Calculated properties

Sr2AgPdNi2Au6 (C2) was studied in WC (remark: doubtful), where its density of states within about 0.4 eV of the Fermi level equals 0.514 states/eV per atom.
CuMn5S8 (No. 216) was studied in DFT (PBEsol), where its density of states within about 0.4 eV of the Fermi level equals 0.669 states/eV per atom, its spin polarisation near the Fermi level equals -31.68 % and its largest spin moment on one atom equals 3.310 μB.
Within HSE06 hybrid DFT, substitutional tin on the aluminum site (4-fold site) in Al3La2Pt4Sc (No. 21) (substituted fraction x = 1/9) is found to have a density of states within about 0.4 eV of the Fermi level of 0.534 states/eV per atom.
Substitutional zirconium on the lanthanum site (site 1 of 2) in La3Ru (No. 62) (x_Zr = 4.17%) was studied in AM05, where its density of states within about 0.4 eV of the Fermi level equals 1.175 states/eV per atom.
As2CuNiSr2 (No. 187) was studied in rev-vdW-DF2 (remark: doubtful), where its density of states within about 0.4 eV of the Fermi level equals 0.395 states/eV per atom.
As substituting for Si (site 5 of 8) in GeSi4C2 (Cm) (1 in 24) was studied in BEEF-vdW, where its density of states within about 0.4 eV of the Fermi level equals 0.191 states/eV per atom.
Substitutional tin on the antimony site (site 1 of 2) in BiCa8Sb5 (No. 82) (substituted fraction x = 1/10) was studied in HSE06 hybrid DFT, where its density of states within about 0.4 eV of the Fermi level equals 0.408 states/eV per atom.
Within AM05, CuGeSc (No. 189) is found to have a density of states within about 0.4 eV of the Fermi level of 0.229 states/eV per atom.
Within DFT (PBEsol), TiCrC (P-62m) is found to have a density of states within about 0.4 eV of the Fermi level of 0.666 states/eV per atom, a spin polarisation near the Fermi level of -26.71 % and a largest spin moment on one atom of 0.885 μB.
Within DFT (PBEsol), CoRhScSn (No. 47) is found to have a density of states within about 0.4 eV of the Fermi level of 0.579 states/eV per atom, a spin polarisation near the Fermi level of 10.36 %, a shear modulus (Hill average) of 52.49 GPa, a Young's modulus (Hill average) of 141.6 GPa, a largest spin moment on one atom of 0.661 μB and an energy of mixing from ScCo2Sn and ScRh2Sn in the P4/mmm structure of 19.38 meV/atom.
A neutral palladium monovacancy (5-fold site) in Pd5Sn7 (No. 107) (supercell of 36 atoms) was studied in HSE06 hybrid DFT, where its density of states within about 0.4 eV of the Fermi level equals 0.306 states/eV per atom.
Ga3Zn3Zr2 (No. 47) was studied in r2SCAN meta-GGA, where its density of states within about 0.4 eV of the Fermi level equals 0.244 states/eV per atom.
Substitutional antimony on the tellurium site (site 2 of 3) in STe3Ti2 (No. 6) (substituted fraction x = 1/12) was studied in vdW-DF-cx, where its density of states within about 0.4 eV of the Fermi level equals 0.464 states/eV per atom.
The neutral carbon interstitial in Al3CoSc3Sn2 (No. 157) (supercell of 27 atoms) was studied in r2SCAN meta-GGA, where its density of states within about 0.4 eV of the Fermi level equals 0.409 states/eV per atom.
Within r2SCAN+D3(BJ)+SOC, the neutral nitrogen interstitial in AlMgSn2Sr (No. 119) (supercell of 45 atoms) is found to have a density of states within about 0.4 eV of the Fermi level of 0.322 states/eV per atom.
Pt substituting for Rh in SrRh2O6 (P-31m) (1 in 6) was studied in HISS, where its density of states within about 0.4 eV of the Fermi level equals 0.085 states/eV per atom, its spin polarisation near the Fermi level equals -100 %, its net spin moment of the cell equals 11 μB and its largest spin moment on one atom equals 1.025 μB.